Calculated properties

[r²SCAN] Gd8OsTa7O32 [C2]: density ρ = 8.83 g/cc, signed distance to the hull of all other phases (positive above) = 12 meV/atom, cohesive energy of the solid = 7.24 eV atom⁻¹
[r²SCAN, against HSE06's band edges] YZnPO [R-3m], H(i) center: depth of the donor charge transition level from the CBM = 1.81 eV, acceptor level above the VBM = 0.23 eV, depth ΔE of the deepest defect level from the closer of E_c and E_v = 0.23 eV
[r²SCAN] TiTaO3(PO4) [Pc]: mean atomic volume = 11.4 Å^3/atom
[r²SCAN] RbNa2Al4Ti6N13 [P-3m1]: mean atomic volume = 11.0 Å^3/atom
[r²SCAN+rVV10] Tl3CrSe3 [P21/m]: calculated E_g = 0.19 eV
[r²SCAN] ThRh3Au2 [P-3m1]: formation energy from the elements = -0.48 eV atom⁻¹
[r²SCAN] Sc2Zr10Ga4C7Br [R-3m]: bulk elastic modulus = 136 GPa
[the study of a defect (r²SCAN, against HSE06's band edges)] calcite-type InBO3 [R-3c], O vacancy: mid-gap defect formation energy in the most favourable chemical-potential limit = 1.68 eV
[r²SCAN] BaSrBiTaO6 (11-2) surface [Pc]: E_surf = 0.73 J/m²
[r²SCAN] K3BP2 [P4/mbm]: density ρ = 1.73 g/cc, signed distance to the hull of all other phases (positive above) = 41 meV/atom, cohesive energy of the solid = 3.09 eV atom⁻¹ [experiment: K3BP2 (monoclinic): density 1.802 g/cm³ (single crystal, X-ray density)]
[HSE06 (on a learned potential's structures, which DFT didn't relax again where its forces were small, with any size correction from that potential's own relaxations, and in HSE06's lattice)] SrTa2O6 (strontium metatantalate) [R32], ion: Cu, by: interstitial, directions: 1: lowest barrier to long-range interstitial Cu migration with the HSE06 hybrid functional = 3.74 eV
[r²SCAN] ZrCo2Si2 [P4/nmm]: mean atomic volume = 13.3 Å^3/atom
[r²SCAN+rVV10] FeZr4Ru3Te4 [P-43m], (100) surface: ionisation energy I at the semilocal level = 3.81 eV, semi-local DFT electron affinity (EA) = 2.60 eV
[r²SCAN] LiSrLaTeO6 [Pc], (101) surface (remark: perhaps lowered by a distortion): E_surf = 0.98 J/m²
[r²SCAN] NaAgMgZnGa2S6 (10-1) surface [C2]: E_surf = 0.47 J/m²
[r²SCAN] Sn3O2F2 [Cmc21]: density ρ = 5.52 g/cc, signed distance to the hull of all other phases (positive above) = 35 meV/atom, cohesive energy of the solid = 4.26 eV atom⁻¹
[HSE] ZrNi6In2Ga4 [P6/mmm]: calculated E_g = 0.00 eV
[HSE] Sc3IrO7 [C2221]: calculated E_g = 1.60 eV
[r²SCAN] Rb2Si4O9 [P63/m]: magnetic moment per atom = 0.00 Bohr magnetons per atom
[r²SCAN] YGe [Cmcm]: maximum local magnetic moment = 0.03 Bohr magnetons, μ_0M = 0.02 T, modulus of the electron spin polarization P(E_F) = 18 %
[r²SCAN+rVV10] Pt3Se2S4 [P3m1]: magnetic moment per atom = 0.00 Bohr magnetons per atom
[r²SCAN+rVV10] BaAuInS3 [Cmcm]: formation energy from the elements = -1.07 eV atom⁻¹
[r²SCAN] Ga8SbAs7 [F-43m]: mean atomic volume = 23.5 Å^3/atom
[r²SCAN] Sc2B3C [Imm2]: density ρ = 3.94 g/cc, cohesive energy of the solid = 6.39 eV atom⁻¹, density of states at the Fermi energy = 0.169 per eV per atom